Simulation summary

With r²SCAN, we obtain for LaBiO2Se [No. 123] a clamped-ion permittivity ε∞ computed with the r2SCAN functional of 8.32.